| Crystal | System | Functional | Fixed lattice constant (a = a_monolayer) [angstrom] | Electrostatic potential jump from the vacuum below to the vacuum above [mV] | Vertical 2D polarization (up is positive) [pC/m] |
|---|---|---|---|---|---|
| multilayer WSe2 with 4 layers in AbA/BcB/CaC/BcB registry | stacking listed bottom to top, anions in uppercase | r2SCAN+rVV10 | 3.303 | -48.3 | -0.428 |